DFT results

Crystal, Symmetry, Functional, Result
WPO4, No. 38, HSE12s, density of states within about 0.4 eV of the Fermi energy 0.250 states/eV per atom
Ca6Ge2O, No. 225, r2SCAN, mean atomic volume 24.4 Å³/atom
ScPdCuZn, F-43m, MACE-MPA-0 (machine-learned potential), formation energy -0.50 eV atom⁻¹
RbAg2RhF6, R-3, HSE06, computed E_g^dir 3.813 eV